Simulation summary

With r²SCAN+rVV10, we obtain for KPb₂SbTe₄ (space group P6₃/mmc) a static dielectric constant κ of 73.4.

With HSE06, we obtain for KFeSe₂ (space group C2/c) a computed VBM–CBM gap of 2.07 eV.

Calculations on LaReSi2 (space group Cmcm) with isotropic Eliashberg theory in PBEsol yield a T_c (isotropic Migdal–Eliashberg) of 0.5 K.

With r2SCAN, we obtain for NiB (space group Cmcm) a mass per unit volume of 7.31 g/cm³, an energy above the convex hull of competing phases of 2 meV per atom, an atomisation energy per atom of 5.67 eV/atom and a DOS at E_F of 0.26 per eV per atom. Experimentally, NiB (Cmcm) has a density of 7.13 g/cm³ (CrB type).